Computed values

Calculations on a C atom (bonded to 3 H and N; one of 2 alike) of gaseous (ethyldimethylamine)trihydridoaluminium (AlH3(NEtMe2)) (gas phase, single molecule) with PBEsol ΔSCF on r²SCAN+rVV10 geometries (remark: its lab check passed, but lacked some of these elements) yield an EB(C 1s) (E_vac = 0, calibrated to one experimental line) of 291.95 eV and a C 1s BE shift from C with 4 bonded H neighbors in CH₄ vapor of 1.11 eV. With HSE06, we obtain for near-interfacial oxygen vacancy in the SiO₂/GaN(11̄00) system (d = 2.2 Å from interface 2 into a-SiO₂, local coordination 2 × Si) (remark: one site in one model; this method missed its lab check; includes rebonding) a ΔQ (+2/0) of 6.9 amu^½ Å. Calculations on the reaction Ti(N(CH3)2)(Cp)* → Ti(Cp)* + N(CH3)2* on Si-terminated C49-TiSi2(021) (axes a < c < b) with optB88-vdW//rev-vdW-DF2 (remark: the same calculation in rev-vdW-DF2 missed its lab check; no saddle was found on the path) yield a maximum energy along the proposed reaction path, relative to the adsorbed reactant of 0.17 eV. Calculations on the reaction Zr-O + HCl → Zr-Cl + H-O of one molecule with one Zr-O bond in amorphous-phase ZrO₂ (one bond selected for low TS and product energies, r = 1.94 Å, CN(attacked Zr) = 6 O, CN(leaving O) = 2 Zr, angle at the leaving atom 150°) with PBE0-D3(BJ) on r²SCAN+rVV10 geometries (remark: a learned potential made the glass) yield a theoretical E_LUMO − E_HOMO at Γ for the starting cell without the molecule of 6.01 eV. With r²SCAN, we obtain for Ir(Si) in beta-Si₃N₄ a nearest-neighbour distance dNN of Ir (neighbour: N), charge -3 of 1.86 Å, a displacement of Ir from the lattice site in charge state -3 of 0.93 Å, a nearest-neighbour distance dNN of Ir (neighbour: N), charge -4 of 1.96 Å, a displacement of Ir from the lattice site in charge state -4 of 0.93 Å, a nearest-neighbour distance dNN of Ir (neighbour: N), charge -5 of 2.05 Å and a displacement of Ir from the lattice site in charge state -5 of 0.85 Å. With HSE06, we obtain for O_i in a-In-Ga-Zn-O (In:Ga:Zn = 1:4:1) (at a site where it rests at charge 0 as a peroxide ion, with O bonded to Ga at 2.06 Å, In at 2.26 Å, Zn at 2.29 Å, and O bonded to Ga at 1.97 Å, In at 2.17 Å, Fermi level at the conduction band minimum, against ½O2) (remark: a learned potential made the glass; not checked against measurements, and a related check on crystals missed; one site in one model) an E_f (q = 0) of 1.14 eV and an E_f (q = -2) of -1.12 eV. With B3LYP-D4/C-PCM with no outer waters, we obtain for [FeCl₂(OH)(H₂O)]- (solvent: water) (distorted tetrahedral, quintet) an O-H bond distance (most positive H) of 0.971 Å, a ZPVE of 98.3 kJ mol⁻¹ and a coordination number of Fe of 4. Calculations on the gas-phase reaction ZnH(NEtMe) → ZnH + NEtMe with a collision-limit estimate on CCSD(T)//PBE0-D3(BJ) (remark: not checked against measurements) yield a log₁₀ of the upper-bound high-pressure-limit rate coefficient in s⁻¹ at 200 °C of -17.0, a log₁₀ of the upper-bound high-pressure-limit rate coefficient in s⁻¹ at 300 °C of -10.9 and a log₁₀ of the upper-bound high-pressure-limit rate coefficient in s⁻¹ at 400 °C of -6.6.